DFT results

| crystal | symmetry | case | functional | Ir displacement from the ideal lattice site [Å] |
|---|---|---|---|---|
| zinc-blende GeSi | F-43m | Ir on Ge's site, ordered model, neutral, 1 unpaired electron | r²SCAN | 0.08 |